Computed values

Q: What does r2SCAN+rVV10 give for tricarbonyl(trimethylenemethane)ruthenium adsorbed on a full inhibitor layer of (dimethylamino)trimethylsilane (bound by SiMe3(NMe2) → SiC5H14N* + ½ H2; 2.0 per nm²), less one molecule per cell, on clean Mo(110) surface (simulation cell cross-section 1.54 nm²) (remark: the adsorbed molecule has taken so much charge that it has all but reacted)?
A: The minimum O(molecule)–Mo(surface) distance is 2.10 Å, the minimum C(molecule)–Mo(surface) distance is 2.14 Å, the height of the precursor Ru atom above the topmost heavy atom of the undisturbed layer is -2.4 Å and the Q_Bader(adsorbate) is -3.17 e.

Task: estimate the r2SCAN+rVV10 result for H2O adsorbed on a full inhibitor layer of acetylacetone (enol) (bound by Hacac + OH* → C5H7O2* + H2O; 4.1 per nm²) on a-MoO3 with 4.1 OH/nm² (Mo native oxide model) (simulation cell cross-section 1.46 nm²) (remark: includes a rearrangement of the surface; one patch of a glass that a learned potential made; the inhibitor has turned some surface atoms into loose molecules, and may etch).
Answer: minimum O(molecule)–Mo(surface) distance 2.26 Å, minimum H(molecule)–O(surface) distance 1.67 Å, relative lengthening of the molecule's most elongated O-H bond upon adsorption 4 % and Q_Bader(adsorbate) 0.04 e